Calculated properties

| formula | system | method | remark | interatomic distance between Sb and the closest of the nitrogen atoms neighboring it or its unrelaxed position [Å] | Sb–N bond-stretching force constant (closest N atom among the neighbours of Sb and of its original site) [eV/Å²] | interatomic distance from Sb to each of its 2nd to 3rd nearest N among the neighbours of Sb and of its original site [Å] | longitudinal force constant between Sb and each of the 2nd to 3rd nearest N atoms neighboring it or its starting site [eV/Å²] | 4th shortest Sb···N contact distance among N atoms adjacent to Sb or to its initial position [Å] | Sb–N bond-stretching force constant (4th closest N atom among the neighbours of Sb and of its original site) [eV/Å²] |
|---|---|---|---|---|---|---|---|---|---|
| beta-Si₃N₄ | antimony at the silicon position, charge -1, Sb relaxed off the site, like an interstitial beside a vacancy | DFT-HSE06 | its small supercell probably lowers the symmetry | 2.03 | 13.0 | 2.05 | 12.0 | 3.50 | -1.0 |